RhTiRuSe₄ [Cm, #8]
functional: DFT (r2SCAN)
shortest Ru–Se bond length: 2.45 Å
shortest Ti–Se bond length: 2.45 Å
shortest Rh–Se bond length: 2.48 Å

V₄GaSnC₂ [P-6m2, #187]
functional: DFT (r2SCAN)
shortest V–C bond length: 2.03 Å
shortest V–Ga bond length: 2.69 Å
shortest V–Sn bond length: 2.84 Å

K₂BaMgBr₆ [P2₁/c, #14]
functional: r2SCAN+rVV10
shortest Mg–Br bond length: 2.67 Å
shortest Ba–Br bond length: 3.17 Å
shortest K–Br bond length: 3.25 Å

Li₂SrPuCl₈ [P-1, #2]
functional: r2SCAN+U
shortest Li–Cl bond length: 2.36 Å
shortest Pu–Cl bond length: 2.57 Å
shortest Sr–Cl bond length: 2.82 Å

MgSn₂Sb₂ [Cmc2₁, #36]
functional: r2SCAN+rVV10
shortest Mg–Sb bond length: 2.90 Å
shortest Sn–Sb bond length: 3.04 Å

K₂GaNp₃O₁₂ [C2/m, #12]
functional: DFT (r2SCAN)
shortest Np–O bond length: 1.91 Å
shortest Ga–O bond length: 1.95 Å
shortest K–O bond length: 2.83 Å

Sc₅Rh₄Au [P4/mmm, #123]
functional: DFT (r2SCAN)
shortest Sc–Rh bond length: 2.78 Å
shortest Sc–Au bond length: 2.93 Å

RhIn₃ [Pnma, #62]
functional: DFT (r2SCAN)
shortest Rh–In bond length: 2.73 Å

NiCoO₃ [P-1, #2]
functional: r2SCAN+U
shortest Co–O bond length: 1.82 Å
shortest Ni–O bond length: 1.97 Å

Pd2Pt2Sn [C2/m]
functional: DFT (r2SCAN)
shortest Pd–Sn bond length: 2.76 Å
minimum Pt–Pt interatomic distance: 2.77 Å

CsTlRuO₄ [I-4, #82]
functional: r2SCAN+rVV10
shortest Ru–O bond length: 1.77 Å
shortest Tl–O bond length: 2.62 Å
shortest Cs–O bond length: 2.99 Å

TiIrZn3 [P21/m]
functional: DFT (r2SCAN)
minimum Zn–Zn interatomic distance: 2.45 Å
shortest Ti–Ir bond length: 2.48 Å
shortest Ir–Zn bond length: 2.60 Å